First-principles data

Compound  System  Theory  Remark  Result
clean C54-TiSi2(001)  C atom (bonded to 3 H and C, and to Ti of the surface) of intact adsorbed SiH3(NiPr2), coverage 0.64 × 10¹⁴ cm⁻²  r2SCAN+rVV10  the thin slab distorts; the surface is metastable, as it has a lower form; a bond of the surface opens  d_min(C–H) 1.09 Å; longest C-H bond distance 1.11 Å; d_C-C 1.54 Å; bond length between adsorbate C and surface Ti 2.67 Å; z coordinate relative to the highest non-hydrogen atom of the slab without adsorbate 2.6 Å
hydroxylated α-Al2O3(0001) slab carrying 15.3 bridging OH groups per square nanometer of surface  C atom (in a molecule with no bond to the surface; bonded to 3 H and C; one of 2 alike) of intact adsorbed Hf(MeCp)2Me(OMe), coverage 0.73 × 10¹⁴ cm⁻²  r2SCAN+rVV10  -  d_min(C–H) 1.09 Å; longest C-H bond distance 1.10 Å; d_C-C 1.49 Å; z coordinate relative to the highest non-hydrogen atom of the slab without adsorbate 3.4 Å
fluorinated monoclinic HfO2(-111), with 18.3 F per nm²  C atom (bonded to 3 H and N; one of 2 alike) of intact adsorbed HNMe2, coverage 0.76 per nm²  r2SCAN+rVV10  the surface is metastable, as it has a lower form; a bond of the surface opens  d_min(C–H) 1.08 Å; longest C-H bond distance 1.09 Å; bond length d(C-N) 1.49 Å; z coordinate relative to the highest non-hydrogen atom of the slab without adsorbate 1.0 Å
clean (111) surface of rhodium  C atom (in C8H13Pt; bonded to 3 H and C) of the adsorbed product of the step Pt(MeCp)Me3 → Pt(MeCp)Me2* + Me*, coverage 1.01 × 10¹⁴ cm⁻²  r2SCAN+rVV10  the product may have lower forms  d_min(C–H) 1.09 Å; longest C-H bond distance 1.10 Å; d_C-C 1.48 Å; z coordinate relative to the highest non-hydrogen atom of the slab without adsorbate 3.6 Å